Calculations on BaPbSn2O6 [Amm2] (+1.6% biaxial strain in the (001) plane, other dimensions held) with PW91 yield a calculated smallest direct gap of 1.024 eV.